DFT results

bare Ir(111), C atom (bonded to H, 2 C and Ru; one of 7 alike) of intact adsorbed Ru(EtCp)2, coverage 0.98 per nm² by RPBE ΔSCF on r2SCAN+rVV10 geometries (remark: not checked against measurements; partly dissociated, with a bond stretched by over 18%; at best metastable, as a reacted form is lower) → core-level C 1s binding-energy shift (relative to C bonded to H, 2 C and Ru in gaseous Ru(EtCp)2, a mean over 7 such atoms, after adding the adsorbate-free surface's work function) 0.29 eV